- AlMg3B8 in P6/mmm, neutral H at an interstitial site, supercell of 48 atoms: optB88-vdW density of states within about 0.4 eV of the Fermi level 0.163 states/eV per atom
- AgAu2Pd4 in P1: HSE12s density of states within about 0.4 eV of the Fermi level 0.615 states/eV per atom
- cubic perovskite FeSrO3, Ge-on-Fe substitution, 25% Ge substitution: HSE12s density of states within about 0.4 eV of the Fermi level 0.096 states/eV per atom, spin polarisation near the Fermi level 85.24 %, net spin moment of the cell 12 μB, largest spin moment on one atom 3.881 μB
- InRh4Se8 in I-4m2, S-on-Se substitution (4-fold site), 1 in every 16 substituted: DFT-r2SCAN density of states within about 0.4 eV of the Fermi level 0.543 states/eV per atom
- CsKPb2Bi2 in Cm, As substituting for Bi, 1 in 12: DFT-HSE06 density of states within about 0.4 eV of the Fermi level 0.056 states/eV per atom
- Ru6YP4 in P-6m2: optB88-vdW (remark: doubtful: the average over energy may be far from the value at the Fermi level itself, and can even change the other way) density of states within about 0.4 eV of the Fermi level 0.476 states/eV per atom
- AuLa2Sb4 in P-4m2, Sn-on-Sb substitution (site 2 of 3), 25% Sn substitution: MVS density of states within about 0.4 eV of the Fermi level 0.479 states/eV per atom
- Hf3S2SeTe3 in Cm, neutral Hf-site vacancy (next to 3 S, 2 Se and 1 Te), supercell of 27 atoms: DFT-r2SCAN (remark: doubtful: the cell, or its vacuum, may be too small for this result) density of states within about 0.4 eV of the Fermi level 0.038 states/eV per atom
- In6AgZnAu4Y4Ca2 in Imm2: DFT-PBEsol density of states within about 0.4 eV of the Fermi level 0.376 states/eV per atom, highest zone-centre vibration of the computed cell 204.8 cm⁻¹, energy of mixing from CaY2Au2AgIn3 and CaY2Au2ZnIn3 in the Imm2 structure -2.026 meV/atom
- Mg3Ge2 in P4_32_12, Ga-on-Ge substitution, 1 in every 16 substituted: DFT (LDA) density of states within about 0.4 eV of the Fermi level 0.293 states/eV per atom
- AlTi in P3m1: DFT-r2SCAN density of states within about 0.4 eV of the Fermi level 0.818 states/eV per atom
- Pd3C in P6_322: DFT-r2SCAN density of states within about 0.4 eV of the Fermi level 0.408 states/eV per atom, shear modulus (Hill average) 58.38 GPa, Young's modulus (Hill average) 159.1 GPa, elastic constant C11 262.6 GPa, elastic constant C12 163.4 GPa, elastic constant C13 155.1 GPa
- cubic perovskite BaNbO3 in Pm-3m, Mn substituting for Nb, 25% Mn: PBEsol+SOC density of states within about 0.4 eV of the Fermi level 0.265 states/eV per atom, net spin moment of the cell 3.943 μB, largest spin moment on one atom 4.252 μB, largest orbital moment on one atom, in size 0.014 μB
- Pd2P in Cmc2_1, Te-on-P substitution (9-fold site), 8.33% Te substitution: DFT-PBEsol density of states within about 0.4 eV of the Fermi level 0.341 states/eV per atom
- PtPd7Ge4Si4 in Fmm2, middle dopant pair: r2SCAN+D3(BJ) density of states within about 0.4 eV of the Fermi level 0.247 states/eV per atom
- Hf2Si in I4/mcm: rMS-RPBEl density of states within about 0.4 eV of the Fermi level 0.451 states/eV per atom
- Sr2Ga3Al in P-6m2, Si substituting for Ga (site 2 of 3), 1 in 12: DFT-PBEsol density of states within about 0.4 eV of the Fermi level 0.463 states/eV per atom
- Sn3Si2 in Imm2: DFT-PBEsol density of states within about 0.4 eV of the Fermi level 0.095 states/eV per atom
- Ni2ZrSi2 in I4/mmm, Ir-on-Ni substitution, 1 in every 10 substituted: BEEF-vdW density of states within about 0.4 eV of the Fermi level 0.569 states/eV per atom
- NiTaP in Pnma, neutral Ta-site vacancy, supercell of 24 atoms: DFT-HSE06 density of states within about 0.4 eV of the Fermi level 0.311 states/eV per atom
- Ti3NbO8 in Immm: DFT-HSE06 density of states within about 0.4 eV of the Fermi level 0.400 states/eV per atom
- Zn2ZrY in Fm-3m: DFT-r2SCAN density of states within about 0.4 eV of the Fermi level 0.849 states/eV per atom
- SrMnNiGe2 in I-4m2: DFT-PBEsol density of states within about 0.4 eV of the Fermi level 0.657 states/eV per atom, spin polarisation near the Fermi level 7.05 %, largest spin moment on one atom 2.769 μB
- δ′-Ti2N, In-on-Ti substitution, 1 in every 20 substituted: r2SCAN+SOC density of states within about 0.4 eV of the Fermi level 0.508 states/eV per atom